ordered Ba₀.₅Sr₀.₅HfO₃ (Imm2), at 20 GPa
functional: DFT-LDA
remark: doubtful
hole effective mass m$_{h}$* harmonically averaged over directions: 0.783 m_e

Al2Rh (P4/mmm), +2.25% shear strain between [100] and [001]
functional: RPBE
mean density of states in a window of roughly ±0.2 eV centred on E$_{F}$: 0.432 states/eV per atom
average v$_{F}$: 7.076 10⁵ m/s
E$_{strain}$: 1.358 meV/atom
shear stress τ: 1.173 GPa

SrPbAl₄Te₈ (P422)
functional: HSE06@PBE
calculated smallest valence-to-conduction band gap at the same k-point: 2.268 eV

kesterite Cu$_{2}$ZnSnS$_{4}$, (001)-plane biaxial strain: +1.6%
functional: GGA-PBEsol
E$_{strain}$: 2.432 meV/atom
average in-plane normal stress (+ tensile, − compressive): 1.308 GPa

Na$_{5}$InSe$_{2}$S$_{2}$ (P2$_{1}$, #4), +1% axial strain in the [001] direction
functional: GGA-PBEsol
hole effective mass m$_{h}$* harmonically averaged over directions: 0.557 m_e
E$_{strain}$: 0.113 meV/atom
uniaxial stress (+ tensile, − compressive): 0.212 GPa

BaScInSi2 (Cmmm)
functional: PET-OMat-S (machine-learned potential)
E$_{form}$: -0.31 eV/atom

Cd$_{2}$ZnTe$_{3}$ (Cmc2$_{1}$, #36), (010) plane strained biaxially by +2%, remaining dimensions unchanged
functional: PBE0@PBE
calculated smallest valence-to-conduction band gap at the same k-point: 2.081 eV

Sr$_{3}$FeN$_{3}$ (P6$_{3}$/m, #176), using the Ba$_{3}$FeN$_{3}$ cell parameters
functional: SCAN
remark: doubtful
mean density of states in a window of roughly ±0.4 eV centred on E$_{F}$: 0.147 states/eV per atom

HfSiO$_{4}$ (P$\bar{4}$m2, #115), using the HfTiO$_{4}$ cell parameters
functional: MACE-MPA-0 (machine-learned potential)
lowest q = 0 optical phonon frequency ν$_{opt}$ (minus sign if imaginary): -197.2 cm⁻¹

ReMoTe4 (P-6m2)
functional: GGA-PBE
remark: doubtful: it includes the strain energy of another functional's geometry
E$_{form}$: 0.06 eV/atom

Ga3NAs2 (P3m1)
functional: GGA-PBE
mean density of states in a window of roughly ±0.2 eV centred on E$_{F}$: 0.103 states/eV per atom
Hill shear modulus: 34.41 GPa
E$_{Hill}$: 89.20 GPa
C11: 111.4 GPa
C12: 59.02 GPa
C13: 39.04 GPa

WMoSe$_{4}$, free-standing 2D crystal, in-plane ε$_{xx}$ = ε$_{yy}$ = +1.6%
functional: GGA-PBE
electron affinity: 3.95 eV

NbW2Ta (P4mm)
functional: PET-OMat-S (machine-learned potential)
remark: without LO-TO splitting
ω$_{max}$(Γ): 230 cm⁻¹

HfTiC2 (C2/m), +3.6% biaxial strain in the (100) plane
functional: GGA-PBEsol
mean density of states in a window of roughly ±0.2 eV centred on E$_{F}$: 0.155 states/eV per atom
E$_{strain}$: 44.02 meV/atom
average in-plane normal stress (+ tensile, − compressive): 16.84 GPa

Mg2PbZn3Te6 (P3m1)
functional: GGA-PBEsol
hole effective mass m$_{h}$* harmonically averaged over directions: 0.498 m_e

TaNb2P3 (Cm)
functional: GGA-PBE
lowest q = 0 optical phonon frequency ν$_{opt}$ (minus sign if imaginary): 114.5 cm⁻¹